First-principles data

compound; space group; method; remark; mixing enthalpy with respect to C2/m Y₂O₃ and C2/m In₂O₃ [meV per atom]
YIn5O9; Cm; GGA-PBEsol; doubtful: the cell and its end members may not have kept one structure; -0.029